Simulation summary

BaTl2W2O8 [R-3m, no. 166] / SG4 / cell volume per atom: 18.1 Å³/atom
CdSbO2F [P21/m] / r2SCAN+D3(BJ) / cell volume per atom: 15.3 Å³/atom